Computed values

1. LiCuRuF6 [Pc]: r²SCAN hole effective mass along b 6.4 mₑ, hole effective mass at 2 degrees from the crystallographic a direction 6.5 mₑ, hole effective mass at 2° from the normal to the ab plane 15 mₑ
2. tetragonal Li2SrOs2O7 (lithium strontium osmium oxide) [I4/mmm]: r²SCAN effective hole mass parallel to the ab plane 0.98 mₑ
3. triclinic V3SeI3Br4 [P1]: r2SCAN+U+rVV10 m_h* (6° from b) 0.74 mₑ, hole effective mass at 6° from the normal to the ab plane 1.9 mₑ, hole effective mass at 2° from the a* axis 24 mₑ
4. C5H5ClCuN3O2 [P21/c]: r2SCAN+rVV10 effective hole mass m_h along the reciprocal axis a* 6.7 mₑ
5. monoclinic Cu2CoF6 (copper cobalt fluoride) [Cc]: r2SCAN+U hole effective mass m_h* at 8° from [001] 43 mₑ
6. MoO(SO4) [P-1]: r2SCAN+U [011] hole mass 0.22 mₑ, effective mass of holes in a direction inclined at 21° to [1−11] 26 mₑ
7. monoclinic NiRe2O8 (nickel rhenium oxide) [C2/m]: r2SCAN+U+rVV10 hole effective mass at 17 degrees from the crystallographic a direction 2.9 mₑ, hole effective mass along b 3.1 mₑ, hole effective mass at 17° from the normal to the ab plane 3.5 mₑ
8. hexagonal SrTmSi4N7 [P63mc]: r²SCAN effective hole mass parallel to the ab plane 6.1 mₑ, c-axis hole effective mass 0.80 mₑ
9. trigonal TlMnAsI6 [P312]: r2SCAN+U+rVV10 effective hole mass parallel to the ab plane 1.4 mₑ, c-axis hole effective mass 0.76 mₑ
10. tetragonal RbSn2BrCl4 [I4/mcm]: r2SCAN+rVV10 effective hole mass parallel to the ab plane 1.2 mₑ, c-axis hole effective mass 2.8 mₑ
11. FeSnF4 [C2/c]: r2SCAN+U effective mass of holes in a direction inclined at 14° to [10−1] 4.1 mₑ, effective mass of holes in a direction inclined at 29° to [101] 12 mₑ, hole effective mass along b 15 mₑ
12. dorallcharite (TlFe3(SO4)2(OH)6): r2SCAN+U effective hole mass parallel to the ab plane 1.8 mₑ, c-axis hole effective mass 1.2 mₑ
13. tetragonal Tl2ZrBr5F [I4mm]: r2SCAN+rVV10 effective hole mass parallel to the ab plane 1.2 mₑ, c-axis hole effective mass 0.81 mₑ
14. orthorhombic DyPoBr [Pmmn]: r2SCAN+rVV10 hole effective mass along a 0.19 mₑ, hole effective mass along b 0.48 mₑ, c-axis hole effective mass 7.7 mₑ
15. rhombohedral K2MnGeBr6 [R-3]: r2SCAN+U+rVV10 effective hole mass parallel to the ab plane 1.7 mₑ, c-axis hole effective mass 1.4 mₑ
16. orthorhombic Cu2O3 (copper oxide) [Fdd2]: r²SCAN c-axis hole effective mass 6.5 mₑ, hole effective mass along a 9.6 mₑ, hole effective mass along b 14 mₑ
17. tetragonal GdOAt [P4/nmm]: r2SCAN+rVV10 effective hole mass parallel to the ab plane 0.42 mₑ, c-axis hole effective mass 3.4 mₑ
18. rhombohedral MgRh2RuO6 (magnesium rhodium ruthenium oxide) [R3]: r²SCAN effective hole mass parallel to the ab plane 7.6 mₑ, c-axis hole effective mass 2.7 mₑ
19. C18H30Cl2O2P2PtS2 [P-1]: r2SCAN+rVV10 hole effective mass at 8° from the normal to the ab plane 1.5 mₑ, effective mass of holes in a direction inclined at 3° to [110] 5.9 mₑ, effective mass of holes in a direction inclined at 7° to [1−10] 38 mₑ
20. monoclinic LiGaW2O8 (lithium gallium tungsten oxide) [P2/c]: r²SCAN hole effective mass at 15° from the normal to the ab plane 3.6 mₑ, hole effective mass at 15 degrees from the crystallographic a direction 6.6 mₑ, hole effective mass along b 7.0 mₑ
21. rhombohedral ZnO (zinc oxide) [R3m]: r²SCAN effective hole mass parallel to the ab plane 1.7 mₑ, c-axis hole effective mass 2.6 mₑ; vs expt.: ZnO (wurtzite, P63mc): hole mass = 0.59 m_e (in the basal plane, A valence band), hole mass = 0.59 m_e (along c, B valence band)
22. monoclinic Ba5(AsO4)3S [P21/m]: r²SCAN hole effective mass along b 0.63 mₑ
23. CaCrO4 [I41/amd]: r²SCAN effective hole mass parallel to the ab plane 3.9 mₑ, c-axis hole effective mass 9.7 mₑ
24. monoclinic Pb2Mo(PO4)(P2O7) [P21/c]: r2SCAN+U hole effective mass along b 6.6 mₑ, hole effective mass along a 9.3 mₑ
25. C8H12CuN4O6V2 [P21/c]: r2SCAN+rVV10 hole effective mass along b 45 mₑ
26. Y2Te3 [R-3]: r2SCAN+rVV10 effective hole mass parallel to the ab plane 0.34 mₑ, c-axis hole effective mass 1.1 mₑ
27. trigonal Li2VHO2 [P-3m1]: r²SCAN effective hole mass parallel to the ab plane 1.6 mₑ
28. TlLa2AgS4 [Cmcm]: r2SCAN+rVV10 hole effective mass along a 0.63 mₑ, hole effective mass along b 0.68 mₑ, c-axis hole effective mass 1.8 mₑ
29. orthorhombic Rb3U2O5F2 [Cmcm]: r2SCAN+U c-axis hole effective mass 5.2 mₑ, hole effective mass along a 24 mₑ
30. KEuW2O8 [C2/c]: r²SCAN hole effective mass at 2° from the a* axis 6.2 mₑ, hole effective mass along b 11 mₑ, hole effective mass m_h* at 2° from [001] 13 mₑ
31. monoclinic ZnC4O4·2H2O [C2/c]: r²SCAN hole effective mass at 4° from the normal to the ab plane 4.9 mₑ, hole effective mass along b 9.8 mₑ, hole effective mass at 4 degrees from the crystallographic a direction 11 mₑ
32. monoclinic AsOF [P21/c]: r2SCAN+rVV10 hole effective mass along b 1.2 mₑ, hole effective mass at 9° from the normal to the ab plane 1.9 mₑ, hole effective mass at 9 degrees from the crystallographic a direction 6.2 mₑ